MnNb2S4Se2 (P3m1), spins alternating (0001) planes | HSE06 | density of states within about 0.4 eV of the Fermi level 0.293 states/eV per atom | largest spin moment on one atom 3.804 μB
Zr4Co2NiZn (R-3m) | GGA-PBEsol | lowest optical phonon at the zone centre (negative if imaginary) -29.18 cm⁻¹